Calculated properties

formula	symmetry	method	result
ordered Cd0.5Zn0.5Te0.25Se0.75	C2	DFT (r2SCAN)	r2SCAN gap without SOC 1.32 eV
LaOBr	P4/nmm	DFT (r2SCAN)	CBM effective mass 0.88 mₑ
Y3CBi	Pm-3m	DFT (r2SCAN)	computed bandgap energy 0.0 eV
ZrTi2Nb	Pmma	DFT (r2SCAN)	distance between the nearest titanium and niobium atoms 2.77 Å; distance between the nearest zirconium and titanium atoms 2.96 Å
Mg3Al11	Immm	DFT (r2SCAN)	plasma energy ħω_p 6.97 eV; Fermi velocity v_F (rms) 9.17 ×10⁵ m/s; electrical resistivity times electron MFP 9.98 ×10⁻¹⁶ Ω m²; minimum unscreened plasma frequency 6.20 eV; maximum Drude plasma frequency 7.35 eV; product of bulk resistivity and mean free path (ρ_0λ) along the optimal axis 9.04 ×10⁻¹⁶ Ω m²
CoNi7	P-6m2	DFT (r2SCAN)	distance between the nearest cobalt and nickel atoms 2.46 Å; minimum Ni–Ni interatomic distance 2.46 Å
Na2GeTeO6	P-31c	DFT (r2SCAN)	average Bader volume of Na 8.2 Å^3; average Bader volume of Ge 6.1 Å^3; average Bader volume of Te 8.8 Å^3; average Bader volume of O 14.7 Å^3
Cs2Rb(CO3)2	C2/m	hybrid DFT (HSE06)	computed min. direct gap 0.21 eV